Calculated properties

compound, system, functional, remark, Fermi contact hyperfine parameter a of ¹¹⁵In [MHz], "axial component of the ¹¹⁵In hyperfine tensor, (A∥ − a_iso)/2 [MHz]"
bixbyite indium(III) oxide, "Ga_In–C_O pair, charge +3, spin 1/2, on the In site with 6 O at a mean 2.19 Å, about C1 symmetry, nucleus: In with 5 O at 2.08 to 2.29 Å, 6.24 Å from the atom with the most spin", PBEsol on HSE06 geometries, probably depends on the cell's size; the isotropic part lacks core polarization, 269, 1.27
InP (indium phosphide), "Cd_In–Cd_In pair, charge -1, spin 1/2, about C2v symmetry, nucleus: In with 4 P at 2.55 to 2.56 Å, 10.54 Å from the atom with the most spin, mean of 2 alike", r2SCAN on HSE06 geometries, "probably depends on the cell's size; rough, as it's sensitive to the k-mesh; the isotropic part lacks core polarization; in a test radical the isotropic part was over 25% off the all-electron value", -17.2, 1.93